Calculated properties

Formula, Symmetry, Method, G [GPa], Elastic modulus [GPa]
Ni2OsO4, I41/amd, r2SCAN+U, 83, 217
Be4BP, Pnma, r²SCAN, 105, 244
RbSbO3, P-31c, r²SCAN, 35, 89
Li5NbP3, Imm2, r²SCAN, 34, 83